1. gaseous BCl2(NMe2), name: dichloro(dimethylamino)borane: ωB97M-V//ωB97X-D3(BJ) (remark: not checked against measurements) adiabatic ionization energy (AIE) 9.10 eV
2. gaseous CF3OCF3, name: bis(trifluoromethyl) ether: r²SCAN-D4//ωB97X-D3(BJ) adiabatic ionization energy (AIE) 12.55 eV
3. gaseous SiH2I, name: iodosilyl radical: r²SCAN-D4//ωB97X-D3(BJ) adiabatic ionization energy (AIE) 7.79 eV
4. gaseous AsH2Br, name: bromoarsine: PBE0-D3(BJ)//ωB97X-D3(BJ) (remark: not checked against measurements) adiabatic ionization energy (AIE) 9.56 eV, adiabatic electron affinity (AEA) 1.11 eV, vertical detachment energy (VDE) of the anion 2.36 eV